Task: estimate the r²SCAN+rVV10 result for Cs2ReBr5Cl (space group I4mm).
Answer: size of the spin moment per rhenium atom with spin-orbit interaction included 1.79 μB

Task: estimate the r2SCAN result for Na3Np3HfS8 (space group R-3m).
Answer: size of the spin moment per neptunium atom with spin-orbit interaction included 3.48 μB and net spin moment with SOC 11.60 μB per formula unit